{"compound": "rhombohedral Y2S3O12", "space_group": "R-3c", "system": "(01-12) surface, O termination above SO2", "method": "r2SCAN", "calculated gap at face [eV]": 5.78}
{"compound": "hexagonal In2Cs3Br9", "space_group": "P6_3/mmc", "system": "(10-11) surface, Br (out of CsBr) termination above Cs (out of CsBr) and Cs2Br6", "method": "r2SCAN+rVV10", "calculated gap at face [eV]": 2.50}
{"compound": "triclinic C24H32CuN4O6", "space_group": "P-1", "system": "(111) surface, H termination above half a layer of H, C (out of CH), C (out of CH), H, half a layer of C, C, H, H (out of CH), H (out of CH), C, CO, half a layer of H and C2H3ON", "method": "r2SCAN+rVV10", "calculated gap at face [eV]": 1.88}
{"compound": "pseudowollastonite-type SrGeO3", "system": "(11-1) surface, O termination above GeO, O and 2 Sr", "method": "r2SCAN", "calculated gap at face [eV]": 3.39}
{"compound": "triclinic C8H11NO7", "space_group": "P-1", "system": "(1-10) surface, HO termination above O", "method": "r2SCAN+rVV10", "calculated gap at face [eV]": 1.95}
{"compound": "hexagonal NiSe", "space_group": "P6_3/mmc", "system": "(10-11) surface, half a layer of Ni termination above Se", "method": "r2SCAN", "calculated gap at face [eV]": 0.00}
{"compound": "Mg2Ge3O8", "space_group": "C2/m", "system": "(111) surface, ending in O over GeO", "method": "r2SCAN", "calculated gap at face [eV]": 3.68}
{"compound": "monoclinic AgMo3O14P2", "space_group": "P2_1/m", "system": "(10-1) surface, O termination above MoO3", "method": "r2SCAN+U", "calculated gap at face [eV]": 1.37}